First-principles data

GAM run on Sc4IrCoNi2 (R-3m, #166), (11-20) facet, 4.4 Å film finished: electron work function = 3.23 eV
GGA-PBEsol run on Y2RuF2 (I4/mmm), (100) surface, 3.5 Å film (remark: doubtful) finished: electron work function = 2.88 eV
GGA-PBEsol run on Sr3Al2SnGe (Imm2, #44), (100) facet, 6.5 Å film finished: electron work function = 3.18 eV
GGA-PBEsol run on Mg2Sc3Ni2, (110)-cut slab, about 11 Å thick (on the ordered crystal's own axes), with Cd for the outermost Mg finished: electron work function = 3.87 eV